First-principles data

indium iridium chloride (InIrCl<sub>6</sub>) (C2, monoclinic) by r²SCAN+rVV10 -> avg. Bader vol. (In) 13.9 Å³, avg. Bader vol. (Ir) 14.6 Å³, avg. Bader vol. (Cl) 27.5 Å³
zinc tungsten oxide (ZnW<sub>2</sub>O<sub>6</sub>) (Cc, monoclinic) by r²SCAN+U -> avg. Bader vol. (Zn) 9.3 Å³, avg. Bader vol. (W) 9.8 Å³, avg. Bader vol. (O) 12.9 Å³
calcium iridium indium silicide (Ca<sub>2</sub>Ir<sub>5</sub>InSi<sub>2</sub>) (P4/mbm, tetragonal) by r²SCAN -> avg. Bader vol. (Ca) 11.6 Å³, avg. Bader vol. (Ir) 22.1 Å³, avg. Bader vol. (In) 15.9 Å³, avg. Bader vol. (Si) 8.3 Å³
Tm<sub>2</sub>Cu<sub>2</sub>In intermetallic (P4/mbm, tetragonal) by r²SCAN -> avg. Bader vol. (Tm) 16.2 Å³, avg. Bader vol. (Cu) 20.1 Å³, avg. Bader vol. (In) 27.4 Å³